Calculated properties

Ba3La2PuTe6 (C2/m) / r2SCAN+rVV10 / local magnetic moment on Pu 5.43 μ_B
magnesium protactinium iodide MgPaI6 (#12) / r2SCAN+rVV10 / local magnetic moment on Pa 1.03 μ_B
BaPuCl4 (C2/c) / r2SCAN+U / local magnetic moment on Pu 5.42 μ_B
lanthanum aluminum nitride La9Al3N2 (#164) / r2SCAN / local magnetic moment on N 0.03 μ_B
Ta-Mn-Ga compound Ta3Mn4Ga (#123) / r2SCAN / local magnetic moment on Ga -0.11 μ_B
Fe5Sn (P-3m1) / r2SCAN / local magnetic moment on Sn -0.07 μ_B
lithium plutonium chloride Li2PuCl8 (#12) / r2SCAN+rVV10 / local magnetic moment on Pu 3.84 μ_B
barium manganese selenide BaMn4Se8 (#166) / r2SCAN+rVV10 / local magnetic moment on Ba 0.03 μ_B
lithium protactinium plutonium selenide Li2PaPuSe4 (#10) / r2SCAN / local magnetic moment on Pa 1.20 μ_B / local magnetic moment on Pu 5.05 μ_B
Ba2MgIn (Cmcm) / r2SCAN / local magnetic moment on Ba 0.08 μ_B
scandium cobalt arsenide ScCoAs2 (#129) / r2SCAN / local magnetic moment on Co 0.70 μ_B
B2 TaRu (#221) / r2SCAN / local magnetic moment on Ta 0.05 μ_B / local magnetic moment on Ru 0.51 μ_B
Mn-Rh compound Mn5Rh (#65) / r2SCAN / local magnetic moment on Rh 0.11 μ_B
thallium uranium hafnium telluride Tl2U2HfTe6 (#12) / r2SCAN+rVV10 / local magnetic moment on U 2.69 μ_B / local magnetic moment on Hf 0.12 μ_B
Mn4Co8GeSi3 (#166) / r2SCAN / local magnetic moment on Ge -0.04 μ_B
AgRhAsO6 (#163) / r2SCAN / local magnetic moment on Ag 0.33 μ_B
Rh-Pt-In compound Rh4Pt4In (#139) / r2SCAN / local magnetic moment on Rh 0.20 μ_B / local magnetic moment on Pt 0.04 μ_B
Zr-Fe-Cu compound Zr2FeCu (#225) / r2SCAN / local magnetic moment on Zr -0.40 μ_B / local magnetic moment on Fe 1.81 μ_B / local magnetic moment on Cu -0.08 μ_B
TlNpS2F (P21/m) / r2SCAN+rVV10 / local magnetic moment on Np 2.55 μ_B
europium palladium fluoride EuPdF6 (#148) / r2SCAN / local magnetic moment on Eu 6.02 μ_B / local magnetic moment on Pd 0.54 μ_B
europium indium chloride EuInCl3 (#63) / r2SCAN+rVV10 / local magnetic moment on Eu 6.84 μ_B
Zr6RuCl15 (Im-3m) / r2SCAN+rVV10 / local magnetic moment on Zr 0.07 μ_B / local magnetic moment on Ru -0.05 μ_B
Rb4Y3PaSe8 (R-3m) / r2SCAN+rVV10 / local magnetic moment on Pa 1.30 μ_B
Y-Cr-Bi compound Y6CrBi2 (#189) / r2SCAN+rVV10 / local magnetic moment on Cr -3.62 μ_B